## the aqueous cleavage of the Ge-Ge bond of Ge(GeH3)2F-GeH3 (a cluster model of germanium) by F⁻, 3 further explicit waters, etchant at 1 mol/L, associative path
ωB97M-V/SMD//B3LYP-D4 results
remark: this method missed its lab check
reactant complex (RC) electronic energy relative to infinitely separated reactants: -30.2 kJ mol⁻¹
E_el(INT1, adduct) − E_el(separated reactants): -50.6 kJ mol⁻¹
electronic energy of the second intermediate (bond cleaved, new group on the central atom) relative to the separated reactants: 52.1 kJ mol⁻¹
electronic energy ΔE of the third TS (transfer of H) measured from the isolated reactants: 76.4 kJ mol⁻¹
E_elec(PC) rel. to isolated reactants: -40.3 kJ mol⁻¹

## otherwise H-saturated Si(110) surface, band of the Si-N stretch of NH2 bonded to Si (mixed with the motion of the slab's own bonds; one mode per cell) at the reacting site after the step NH3(g) → NH2* + H* (at two bonded surface atoms (bare Si and bare Si)), slab model with a cell area of 1.3 nm²
rev-vdW-DF2 results
remark: the product may have lower forms
ω_harm: 796 cm-1